Crystal, System, Method, Remark, Thermochemical threshold energy at 0 K [eV]
the gas-phase dissociative electron attachment e⁻ + LaCp2(SH) → LaCp2 + SH⁻, -, B2GP-PLYP-D3(BJ)//ωB97X-D3(BJ), not checked against measurements, 1.93
gas-phase dissociative ionization e⁻ + Nb(NMe2)5 → Nb(NMe2)4 + NMe2⁺ (rearranged) + 2 e⁻, -, PBE0-D3(BJ)//ωB97X-D3(BJ), not checked against measurements, 7.87
gas-phase dissociative electron attachment e⁻ + CoCp(NMe3) → Co(NMe3) + Cp⁻, -, B2GP-PLYP-D3(BJ)//ωB97X-D3(BJ), not checked against measurements, 2.05
gas-phase ion-pair formation e⁻ + TeMePh → TePh⁻ + CH3⁺ + e⁻, -, B2GP-PLYP-D3(BJ)//ωB97X-D3(BJ), not checked against measurements, 9.83
the gas-phase dissociative ionization e⁻ + SbMe2(NiPr2) → SbMe(NiPr2)⁺ + CH3 + 2 e⁻, -, B2GP-PLYP-D3(BJ)//ωB97X-D3(BJ), not checked against measurements, 8.42
gas-phase dissociative ionization e⁻ + Ru(vtms)(CO)3 → Ru(CO)3⁺ + SiMe3(vinyl) + 2 e⁻, vtms: vinyltrimethylsilane, PBE0-D3(BJ)//ωB97X-D3(BJ), not checked against measurements, 9.22
the gas-phase dissociative electron attachment e⁻ + YPhCl2 → YPhCl⁻ (rearranged) + Cl, -, ωB97M-V//ωB97X-D3(BJ), not checked against measurements, 4.22
gas-phase ion-pair formation e⁻ + Pt(CO)3(NMe3) → Pt(CO)2(NMe3)⁻ (as loosely held pieces) + CO⁺ + e⁻, -, B2GP-PLYP-D3(BJ)//ωB97X-D3(BJ), not checked against measurements, 14.42